Calculated properties

At the TASK level, a Ge vacancy near the interface between SiO2 and relaxed Si0.25Ge0.75(001) (4.7 Å into the Si0.25Ge0.75 from interface 2, at a site bonded to 3 Ge + 1 Si) (remark: one site in one model; one charge is only metastable; includes a wider rearrangement of the stack; not converged with the cell's size; the same calculation in HSE06 missed its lab check) shows a -3/-4 CTL relative to the Si0.25Ge0.75 VBM of 1.26 eV.